Calculated properties

Compound	Space group	Case	Theory	Remark	Result
intermediate in the aqueous oxidation of the Si-Si bond of Si(OH)2-Si on an edge of a ten-atom cage cut from silicon and capped with H, as on a (100) face (a cluster model of silicon) by H2O2 with NH3	-	3 further explicit waters, etchant at 1 mol/L, its parts already together, multistep oxidation; at this point: adduct	B3LYP-D4/C-PCM	-	Si–Si_LG distance (LG: leaving group) 2.391 Å
amorphous ternary oxide containing indium and gallium in a mole ratio of 1 to 2	-	In atom (bonded to 5 O and 1 H; to 5 O without the defect; 2.07 Å from the defect) at interstitial H (charge -1; as H on metal; nearest metals Ga at 1.6 Å, In at 2.1 Å, Ga at 2.8 Å, Ga at 2.8 Å and Ga at 2.8 Å)	HSE06 on r²SCAN geometries	such values missed their lab check, which had only other elements; a learned potential made the glass; usually not the lowest form at this charge	C_Q (e²qQ/h) of ¹¹⁵In 133 MHz
NiCl2(10-14)	-	reaction Ni(NH2)* + Cl* + NH3(g) → Ni(NH2)2* + HCl(g) at a top Ni atom (originally bonded to 5 Cl), 1.44 nm² cell	r²SCAN+rVV10	not checked against measurements	ΔE of ligand uptake 0.87 eV
tetragonal GaAlSb2	P-4m2	point defect As_i, atomically ordered alloy	r²SCAN+rVV10 with HSE06 band edges	a lower state may be missing	maximum stable charge state, q_max 1 e; lowest charge state that is stable -1 e
a single Si adatom on V(110)	-	-	transition-state theory on r²SCAN+rVV10 with PBEsol's prefactor	this method missed its lab check on barriers; the slab's magnetism may be an artefact	hopping rate per path in the easiest direction at 25 °C 3.1e+06 s⁻¹; hopping rate per path in the easiest direction at 100 °C 5.5e+07 s⁻¹; hopping rate per path in the easiest direction at 250 °C 1.5e+09 s⁻¹; hopping rate per path in the easiest direction at 400 °C 9.1e+09 s⁻¹
wurtzite ZnO with Ca on 25% of the cation sites	-	(0001) film at +2% biaxial strain, one quasi-random Zn36Ca12O48 cell	r²SCAN+rVV10	-	mean Bader charge on Zn atoms 1.27 e; mean Bader charge on Ca atoms 1.54 e; mean Bader charge on O atoms -1.34 e
zinc-blende ZnSe	F-43m	Au on Zn's site, net spin 2 μB at charge +1 and 1 μB at charge 0	HSE	from an extrapolated curve; such values missed their lab check	relaxation energy in charge state +1, from the equilibrium geometry of charge state 0 0.19 eV; mean number of phonons emitted (Huang–Rhys factor) on relaxing in charge state +1 from the charge 0 geometry 20
amorphous ternary oxide containing indium and zinc in a mole ratio of 1 to 2	-	O atom (bonded to 2 In and 2 Zn; 3.39 Å from the defect) at an O vacancy (charge 0; the missing O was bonded to 2 In and 1 Zn; nearest metals In at 1.6 Å, Zn at 1.6 Å, In at 2.1 Å, Zn at 2.9 Å and Zn at 3.2 Å)	LAK on r²SCAN geometries	such values missed their lab check; a learned potential made the glass	oxygen-17 quadrupolar coupling C_Q 1.12 MHz
H_i close to the Si(001)–Si2N2O boundary	-	2.7 Å from interface 1 into the Si, q = +1: bonded to 1 N, q = -1: bonded to 1 Si	HSE	one site in one model; shallow levels aren't counted; its depth differs with its charge	stable defect charge at EF − EV = 0, with EV that of Si 1 e; stable charge state at the Si CBM -1 e
non-crystalline Si3N4 with areal densities of 4.3 fluorine atoms/nm² and 4.3 NH groups/nm²	-	etch step (*N)SiF3 + HF(g) + H2O(g) → *NH + H2O(g) + SiF4(g) (HF breaking the last Si-N back bond, with H2O as the proton's relay; once the site has reacted with 2 HF), scission of the 1.68 Å bond at the Si with starting bonds Si-F 1.57, 1.57, 1.58 Å and Si-N 1.68 Å, in-plane cell area 1.16 nm²	r²SCAN+rVV10	one patch of a glass that a learned potential made; one site of one small amorphous model; the reference surface relaxed to a lower form; the surface is metastable, as it has a lower form	ΔZPE‡ (relative to the adsorbed state) 0.00 eV; ZPE correction to the transition-state energy relative to the separated reactants 0.16 eV; ZPE correction to the coadsorption energy of both molecules before reaction 0.17 eV
Si(100)-(2×1) with the dangling bond of every dimer atom saturated by one F	-	surface F atom (bonded to Sn of the adsorbate; 0.4 Å above the adsorbate-free surface's top heavy atom) beside reacted Sn(NMe2)4 (split into C6H18FN3Sn (with F from the slab, with no bond to the surface) and C2H6N (on Si)), surface coverage 0.85 nm⁻²	PBEsol ΔSCF on r²SCAN+rVV10 geometries	its lab check passed, but had no case like this; other products may be lower	F 1s binding energy (referenced to the vacuum level of the adsorbate-free surface, calibrated to one measured line) 689.92 eV
Si3H8(ads) → SiH3SiH2(ads) + SiH3(ads) on NbSi2(10-12) (Si termination, Nb precoverage 16.9 nm⁻²)	-	slab cell with a surface area of 1.53 nm²	optB88-vdW//rev-vdW-DF2	the same calculation in rev-vdW-DF2 missed its lab check on clean surfaces' barriers; the surface itself rearranges; the layer rearranges into a lower form than its reference; the layer is metastable; only an estimate, as no saddle converged; a reactant or product has no intact minimum; the clean surface's value is doubtful	ΔETS relative to the clean surface (gas-phase reference for both) -1.26 eV
H_i close to the Si(111)–Si3N4 boundary	-	Δz = 5.8 Å into Si from interface 1, 2 Si bonded in the +1 state, 1 Si in the -1 state	TASK	one site in one model; the same calculation in HSE06 missed its lab check	(+1/-1) charge transition level above the Si VBM 0.64 eV
baddeleyite-type HfO2	-	(La_Hf + Zr_Hf) complex, charge 0, spin 1/2, about C1 symmetry, nucleus: Zr with 7 O at 1.97 to 2.27 Å, part of the defect, 3.89 Å from the atom with the most spin	HSE	the isotropic part is numerically unsure by about 3 MHz; the isotropic part lacks core polarization	⁹¹Zr hyperfine interaction tensor eigenvalue closest to zero -0.02 MHz; intermediate-magnitude principal value of the ⁹¹Zr hyperfine tensor 0.19 MHz; ⁹¹Zr principal hyperfine coupling constant of largest magnitude 0.26 MHz
monoclinic Ga2O3	-	(Zr_Ga + O_i) complex, charge 0, spin 1/2, on the Ga site with 6 O at a mean 2.00 Å, about C1 symmetry, nucleus: O with 3 Ga at 1.81 to 1.97 Å, 4.41 Å from the atom with the most spin	r²SCAN on HSE06 geometries	this charge is never the stable one; in a test radical the isotropic part was over 25% off the all-electron value	¹⁷O A_iso -16.4 MHz; uniaxial hyperfine constant b of the oxygen-17 nucleus (A∥ = a + 2b) -5.46 MHz
gaseous Ti(NMe2)3(SMe)	-	name: tris(dimethylamido)(methanethiolato)titanium	binary-encounter-Bethe (BEB) theory on Hartree-Fock orbitals with an ωB97M-V threshold	not checked against measurements	Maxwellian electron-impact ionization rate coefficient at Te = 2 eV 1.2e-15 m³/s; Maxwellian electron-impact ionization rate coefficient at Te = 3 eV 8.2e-15 m³/s; Maxwellian electron-impact ionization rate coefficient at Te = 5 eV 4.7e-14 m³/s; Maxwellian electron-impact ionization rate coefficient at Te = 10 eV 2.3e-13 m³/s
added carbon atom in amorphous Ru72B28	-	in one cell, at the highest saddle of the easiest endless path, with nearby atoms Ru 1.92, Ru 1.96, Ru 2.01, Ru 2.03, Ru 2.05 Å away, without zero-point energy	r²SCAN	not checked against measurements; for H in metallic glasses such barriers are mostly above the measured ones; a learned potential made the glass	Ea,perm per atom (diamond reference) 2.09 eV
HfZrO4	Pc	(Si_Hf + W_Hf) complex, polar orthorhombic phase, Hf and Zr in alternate (001) planes, charge 0, spin 1, about C1 symmetry, nucleus: O with 1 W at 2.06 Å, 1 Hf at 2.10 Å and 1 Zr at 2.14 Å, 2.06 Å from the atom with the most spin	DD-PBE0 on HSE06 geometries	-	¹⁷O A_iso 2.43 MHz; uniaxial hyperfine constant b of the oxygen-17 nucleus (A∥ = a + 2b) 2.15 MHz; ¹⁷O nuclear quadrupole coupling e²Qq/h 2.32 MHz; site spin magnetisation (Voronoi-cell integration) 0.079 electrons
(100) surface of HfF4	-	ligand transfer F* + In(CH3)3 → CH3* + InF(CH3)2, which hands CH3 to a top Hf atom (originally bonded to 6 F), 1.52 nm² slab cell	RPBE//r²SCAN+rVV10	not checked against measurements	relative energy of the most stable bound configuration found, referenced to the separated reactants -0.23 eV; energy change from the most tightly bound state found to the separated products 1.28 eV
Co at the Σ5(001) twist GB in fcc Cu	-	solute concentration per unit boundary area: 1.56 nm⁻²	GGA-PBEsol	the same calculation in r2SCAN missed its lab check; the functionals disagree on the sign	most negative segregation energy among the sites, from the most stable site in bulk Cu (negative = attractive) 0.17 eV
a single Cu adatom on Al(111) with Bi in a quarter of its top layer	-	-	RPBE	the same calculation in r2SCAN+rVV10 missed its lab check on metal adatoms; a lower site may have been missed; the adatom is metastable, as it's lower once it enters or rearranges the surface; the adatom is partly embedded, or the surface buckles under it; the added element's arrangement is assumed	E_ads (vs. isolated atom, negative = bound) -2.605 eV
alpha-quartz SiO2	-	(Zr_Si + F_i) complex, charge 0, spin 1/2, about C1 symmetry, nucleus: O with 2 Si at 1.61 Å, 2.42 Å from the atom with the most spin	PBEsol on HSE06 geometries	-	¹⁷O A_iso -4.37 MHz; uniaxial hyperfine constant b of the oxygen-17 nucleus (A∥ = a + 2b) -12.7 MHz; ¹⁷O nuclear quadrupole coupling e²Qq/h -3.91 MHz; site spin magnetisation (Voronoi-cell integration) 0.074 electrons
tetragonal Al2SbAs	P-4m2	point defect Rh_Al, atomically ordered alloy	r²SCAN+rVV10	the spin is unsure	unpaired electron count at charge +2 0.0; unpaired electron count at charge +1 1; unpaired electron count at charge 0 0.0; unpaired electron count at charge -1 1; Rh local moment for q = +1 (PAW sphere) 0.31 Bohr magnetons; Rh local moment for q = -1 (PAW sphere) 0.52 Bohr magnetons
amorphous mixed oxide of indium, gallium and zinc in the atomic proportions 10:1:1	-	In atom (with a share of the trapped electrons; neighbours O at 2.15, 2.16 and 2.24 Å; nearest metal In at 2.85 Å; 2.09 Å from the defect) at an O vacancy holding one H (charge -1; as H on metal; the missing O was bonded to 3 In and 1 Zn; nearest metals In at 2.1 Å, In at 2.1 Å, Zn at 2.2 Å, In at 2.6 Å and Zn at 3.7 Å)	HSE06 ΔSCF on r²SCAN geometries	not checked against measurements; a learned potential made the glass; it may ionize in a larger cell; metals trap two of the electrons, and in HSE06 such forms are almost never as stable as charge +1; without the cell's charged background, about 0.2 eV higher per unit of positive charge	XPS chemical shift ΔEb of the In 3d level relative to its mean in the defect-free film -0.14 eV
pristine In0.5Ga0.5As(110)	-	C atom (bonded to H and 2 C) of intact adsorbed hexafluoroacetylacetone (enol), surface coverage 0.69 nm⁻²	r²SCAN+rVV10	the alloy is an ordered stand-in	bond length d(C-H) 1.08 Å; smallest bonded C–C distance 1.34 Å; longest C–C bond 1.48 Å; height along the surface normal, measured from the adsorbate-free slab's topmost heavy atom 1.7 Å
glassy HfOF2	-	reaction Hf* + 4 F* + 3 Hacac(g) → Hf vacancy + HfF(acac)3(g) + 3 HF(g) at a top Hf atom (originally bonded to 6 F), 1.39 nm² slab cell	ωB97M-V//r²SCAN+rVV10	r2SCAN+rVV10 missed its lab check on which materials etch; one site of one small amorphous model	net reaction energy per atom removed 2.50 eV
4H-SiC	-	(Al_Si + B_C) complex, 4H polytype, charge +1, spin 1/2, on the hexagonal site of Si and the quasi-cubic site of C, about Cs symmetry, nucleus: Al with 3 C at 1.93 Å and 1 B at 2.38 Å, part of the defect, 2.38 Å from the atom with the most spin	HSE	this charge is never the stable one; probably depends on the cell's size; the isotropic part lacks core polarization	smallest-magnitude principal component of A(²⁷Al) -9.22 MHz; intermediate-magnitude principal value of the ²⁷Al hyperfine tensor -11.1 MHz; principal ²⁷Al hyperfine coupling of largest magnitude -12.4 MHz
gaseous AlCl3(NCMe)	-	name: (acetonitrile)trichloroaluminium	binary-encounter-Bethe (BEB) theory on G0W0 levels//ωB97X-D3(BJ)	not checked against measurements	energy of the electron-impact ionisation cross-section maximum 69 eV
wurtzite ZnO with Al on 8.33% of the cation sites and compensating vacancies on 4.17% of the cation sites	-	stress-free, one quasi-random Zn42Al4O48 cell, lowest unconstrained path found for polarization reversal in 48 formula units	GGA-PBEsol	not checked against measurements	polarisation switching barrier 43.3 meV per formula unit
zinc-blende InSb	F-43m	point defect Co_i, chemical potentials referenced to the elemental phases	rev-vdW-DF2 with HSE06 band edges	an unsure finite-size correction; a lower state may be missing; not checked against measurements	ΔHf (EF = E_VBM + Eg/2) 2.04 eV; thermodynamically stable charge state at EF = E_VBM + Eg/2 1 e
gaseous GaH2I	-	name: dihydridoiodogallium	binary-encounter-Bethe (BEB) theory on G0W0 levels//ωB97X-D3(BJ)	not checked against measurements	energy of the electron-impact ionisation cross-section maximum 58 eV
trigonal Ni2Al3	P-3m1	Mn diffusing by the vacancy mechanism, replacing nickel, with a nickel-site vacancy as its partner	PBEsol on r²SCAN geometries	not checked against measurements	solute–vacancy binding enthalpy at 0 K (positive when the pair is bound) 0.13 eV